Simulation summary

## TmBiO₃ in R3c, #161
r2SCAN meta-GGA results
remark: 4f moments left out
magnetic moment: 0.00 Bohr magnetons per atom

## Y8C4I5 in P2/m
r2SCAN+rVV10 results
magnetic moment: 0.00 Bohr magnetons per atom

## boron carbide in Cm, #8
DFT (PBE) results
magnetic moment: 0.00 Bohr magnetons per atom

## BaO₂H₂(O₂) in C2/c, #15
r2SCAN meta-GGA results
magnetic moment: 0.00 Bohr magnetons per atom

## Li7Al in Pm-3
DFT (PBE) results
magnetic moment: 0.00 Bohr magnetons per atom

## Li₂SiTeO₆ in P-31c, #163
r2SCAN meta-GGA results
magnetic moment: 0.00 Bohr magnetons per atom

## V₂FeOs in Fm-3m, #225
r2SCAN meta-GGA results
magnetic moment: 0.00 Bohr magnetons per atom

## LiRhBi₃ in I23, #197
r2SCAN+D4 results
magnetic moment: 0.00 Bohr magnetons per atom